Simulation summary

| Formula | System | Method | Remark | Saturation coverage, until sites run out or further molecules gain over 0.7 eV less than the first [molecules per nm²] |
|---|---|---|---|---|
| methyl-terminated amorphous SiO₂ with residual OH (2.8 Si-CH₃ and 1.4 OH per nm²), a model of SiOCH | inhibitor layer of FC6H4NH2 (bound by FC6H4NH2 → C6H5NF* + H*, opening a bond of the surface), 1.45 nm² cell | rev-vdW-DF2//r2SCAN+rVV10 | r2SCAN+rVV10 missed its lab check on layers' densities and losses; one patch of a glass that a learned potential made; the slab may have a lower form; this layer may not form | 3.4 |